{"compound": "KSnSb", "space_group": "R-3m", "method": "r2SCAN+rVV10", "hole effective mass in the heaviest direction [m_0]": 1.52, "VB1–VB2 splitting at the VBM [eV]": 0.53, "smallest vertical gap to the next band up among states near the conduction band edge [eV]": 0.45, "minimum splitting between the top two valence bands near the VBM [eV]": 0.43, "larger of the average electron and hole effective masses [m_0]": 0.35, "contrast in directionality between electrons and holes": 25.0}